Simulation summary

r2SCAN meta-GGA run on SnIn₂S [I-42d, #122], under biaxial strain of +1.5% in the (001) plane, other dimensions fixed finished: avg. NN distance r_NN = 2.722 Å, smallest first-neighbour distance of sulfur = 2.694 Å, largest S–ligand distance in the first coordination shell = 2.694 Å
PET-OMAD-S (machine-learned potential) run on Na2MgZnSTe2 [Cm] (remark: without LO-TO splitting) finished: top zone-centre optical mode = 373 cm⁻¹
vdW-DF-cx run on Pb₄SSe₂Te [R3m, #160], P = 6 GPa finished: cell volume per atom = 26.5 Å³/atom
DFT (PBEsol) run on GaInSTe [Pmn2₁, #31] finished: S-wave velocity of the polycrystalline material = 1.861 km s⁻¹, elastic-constant Debye temperature T_D = 207.4 K
r2SCAN+rVV10 run on Al₂InGaO₆ [P-3m1, #164] finished: cell volume per atom = 10.1 Å³/atom
HSE06 hybrid DFT run on CdZnGe₂As₄ [I-4, #82] finished: theoretical electronic band gap = 0.71 eV
EAM (force field) run on Al₂Ag₂Mg [C2/m, #12], P = 4.5 GPa (remark: doubtful: it relaxed to a cell whose proportions differ from the given one's by over 8%; without LO-TO splitting) finished: top zone-centre optical mode = 276 cm⁻¹
PET-OMat-S (machine-learned potential) run on GaLaTeSe [Pmc2₁, #26] finished: cell volume per atom = 27.3 Å³/atom
DFT-LDA run on Zn₄CdS₄Te [R3m, #160] (remark: doubtful: it includes the strain energy of another functional's geometry) finished: heat of formation = -0.68 eV per atom
r2SCAN meta-GGA run on Pt₃AgMg₄Sb₄ [P-43m, #215] finished: heat of formation = -0.67 eV per atom
r2SCAN meta-GGA run on TaNbV2C3 [R3m] finished: electronic density of states near the Fermi level (within about 0.2 eV) = 0.444 states/eV per atom
EAM (force field) run on Pd₃Pt₂ [I4/mmm, #139], +1% equibiaxial strain in (110) (remark: without LO-TO splitting) finished: top zone-centre optical mode = 192 cm⁻¹